HfZrN in #65, on the lattice of HfTiN; DFT (PBE); mean density of states in a window of roughly ±0.2 eV centred on E_F: 0.466 states/eV per atom
NiFe in #99, started as P4mm; optB88-vdW; mean density of states in a window of roughly ±0.2 eV centred on E_F: 0.779 states/eV per atom; spin polarization near E_F: -42.80 %; max. atomic spin moment m_s: 2.612 μB [experiment: Fe0.5Ni0.5 (alloy, Fm-3m): ordered moment = 2.54 μB (single crystal, for Fe, 300 K, disordered, neutron scattering)]
PbSiGe2 in #25, on the lattice of SnSiGe2; rSCAN (remark: doubtful); mean density of states in a window of roughly ±0.2 eV centred on E_F: 0.032 states/eV per atom
Ag3Ni2In in #187, +2% biaxial strain in the (0001) plane; WC; mean density of states in a window of roughly ±0.2 eV centred on E_F: 0.618 states/eV per atom
Ag2CuSn in P21/m, +1% uniaxial strain along [001]; DFT (PBEsol); mean density of states in a window of roughly ±0.2 eV centred on E_F: 0.248 states/eV per atom; strain energy per atom: 0.215 meV/atom; uniaxial stress σ (positive in tension): 0.395 GPa
Cu in Fm-3m; DFT (PBEsol); mean density of states in a window of roughly ±0.2 eV centred on E_F: 0.298 states/eV per atom; average Fermi velocity: 10.87 10⁵ m/s
ZrGa3 in I4/mmm; DFT (PBE); mean density of states in a window of roughly ±0.2 eV centred on E_F: 0.289 states/eV per atom; average Fermi velocity: 7.204 10⁵ m/s
WMnB8 in #10; DFT (LDA); mean density of states in a window of roughly ±0.2 eV centred on E_F: 0.185 states/eV per atom; spin polarization near E_F: 23.03 %; max. atomic spin moment m_s: 0.546 μB
PtSb in #225; DFT (r2SCAN); mean density of states in a window of roughly ±0.2 eV centred on E_F: 0.450 states/eV per atom; average Fermi velocity: 12.11 10⁵ m/s; ΔE (vs. P63/mmc phase): 118.5 meV/atom
Ni2O2Se in #109, at 4.5 GPa; DFT (r2SCAN); mean density of states in a window of roughly ±0.2 eV centred on E_F: 0.614 states/eV per atom; spin polarization near E_F: 38.67 %; max. atomic spin moment m_s: 1.010 μB
SrHg in Cmcm, on the lattice of SrPb; WC; mean density of states in a window of roughly ±0.2 eV centred on E_F: 0.890 states/eV per atom; average Fermi velocity: 3.603 10⁵ m/s
ScCr5Sn2C2 in #139; DFT (PBE) (remark: doubtful); mean density of states in a window of roughly ±0.2 eV centred on E_F: 0.664 states/eV per atom
Cs2CuAlCl6 in #123, on the lattice of Cs2CuAlBr6; DFT (PBE); mean density of states in a window of roughly ±0.2 eV centred on E_F: 0.066 states/eV per atom
MnFeCo3Ni3 in R-3m, +1.6% biaxial strain in the (0001) plane, other dimensions held; DFT (r2SCAN); mean density of states in a window of roughly ±0.2 eV centred on E_F: 0.668 states/eV per atom; spin polarization near E_F: -59.83 %; max. atomic spin moment m_s: 3.436 μB
Bi2RuFeO6 in R3, +1.2% biaxial strain in the (0001) plane; DFT (PBE) (remark: not the ground state); mean density of states in a window of roughly ±0.2 eV centred on E_F: 0.694 states/eV per atom; max. atomic spin moment m_s: 3.463 μB; strain energy per atom: 2.611 meV/atom; average in-plane stress (σ_xx + σ_yy)/2 (tensile > 0): 2.655 GPa
W2Mg3 in #69; WC; mean density of states in a window of roughly ±0.2 eV centred on E_F: 0.481 states/eV per atom
FeMn2Pt in #47, on the lattice of FePd2Pt; DFT (PBEsol) (remark: doubtful); mean density of states in a window of roughly ±0.2 eV centred on E_F: 1.340 states/eV per atom
ordered Ta0.5Nb0.5Al3 in #123, -0.5% biaxial strain in the (001) plane; WC; mean density of states in a window of roughly ±0.2 eV centred on E_F: 0.129 states/eV per atom
Cd3PSb in #156, at 2 GPa; r2SCAN+rVV10; mean density of states in a window of roughly ±0.2 eV centred on E_F: 0.231 states/eV per atom
Au2CuInSn in #156; SCAN; mean density of states in a window of roughly ±0.2 eV centred on E_F: 0.303 states/eV per atom
NbAlC2 in P4/mmm; TPSS; mean density of states in a window of roughly ±0.2 eV centred on E_F: 0.231 states/eV per atom; average Fermi velocity: 4.822 10⁵ m/s
hexagonal iron monoselenide in #194; DFT (PBEsol); mean density of states in a window of roughly ±0.2 eV centred on E_F: 1.049 states/eV per atom; spin polarization near E_F: -36.79 %; max. atomic spin moment m_s: 1.750 μB
NiAg in #187; LDA (VWN) (remark: doubtful); mean density of states in a window of roughly ±0.2 eV centred on E_F: 0.988 states/eV per atom; spin polarization near E_F: -34.36 %
ScTaNb2Mn2 in #44, at 15 GPa; DFT (r2SCAN); mean density of states in a window of roughly ±0.2 eV centred on E_F: 0.626 states/eV per atom